First-principles data

crystal, system, method, remark, result
"Si(100)-(2×1), with one Cl on each dimer atom", "inhibitor layer of butanethiol (bound by BuSH + Cl* → C4H9S* + HCl), 1.18 nm² cell, 0.8 molecules per nm²", r²SCAN+rVV10, this layer may not form, "highest occupied Kohn-Sham eigenvalue of the slab, measured from the vacuum level -5.73 eV; conduction band minimum of the slab relative to vacuum -4.23 eV"
α-quartz SiO2(0001) with 9.7 geminal silanols per nm², "etch step (*O)SiCl3 + HF(g) → *OH + SiCl3F(g) (HF breaking the last Si-O back bond; once the site has reacted with 1 HCl), 1.44 nm² cell", r²SCAN+rVV10, -, "E_HOMO (slab, before reaction, vs. vacuum) -8.04 eV; slab LUMO energy vs. vacuum before the reaction step -1.72 eV; μ_⊥(TS) − μ_⊥(initial surface) per cell, positive toward the vacuum -0.18 e Å"
β-Si3N4(0001) with 6.0 × 10¹⁴ NH2/cm² and 6.0 × 10¹⁴ NH/cm², "etch step (*N)2(*NH)SiH + H2O(g) → (*N)2(*NH)Si(OH) + H2(g) (H2O replacing H), A_cell = 1.50 nm²", r²SCAN+rVV10, -, "E_HOMO (slab, before reaction, vs. vacuum) -4.33 eV; slab LUMO energy vs. vacuum before the reaction step -0.53 eV; μ_⊥(TS) − μ_⊥(initial surface) per cell, positive toward the vacuum -0.03 e Å"
"initially bare wurtzite ZnO(10-10), after replacing 0.7 O per nm² by 2 Cl each", 1.34 nm² cell, HSE06//r²SCAN+rVV10, -, VBM position of the slab on the absolute vacuum scale -7.05 eV; conduction band minimum of the slab relative to vacuum -4.48 eV
"initially bare anatase TiO2(101), after adsorbing 1.7 HCl per nm²", 1.16 nm² cell, HSE06//r²SCAN+rVV10, -, VBM position of the slab on the absolute vacuum scale -8.64 eV; conduction band minimum of the slab relative to vacuum -5.06 eV
amorphous Al2O3 with 7.2 F per nm², "etch step HCl(g) → Cl (on 1 Al) + H (on 1 O) (HCl splitting its H-Cl bond, starting over Al and O), 1.11 nm² cell", r²SCAN+rVV10, "one patch of a glass that a learned potential made; the surface is metastable, as it has a lower form", "E_HOMO (slab, before reaction, vs. vacuum) -8.39 eV; slab LUMO energy vs. vacuum before the reaction step -3.91 eV; μ_⊥(TS) − μ_⊥(initial surface) per cell, positive toward the vacuum -0.02 e Å"
"HBr-dosed m-HfO2(-111), initially clean, at an uptake of 1.5 HBr nm⁻²", 1.31 nm² slab cell, r²SCAN+rVV10, -, VBM position of the slab on the absolute vacuum scale -6.74 eV; conduction band minimum of the slab relative to vacuum -2.55 eV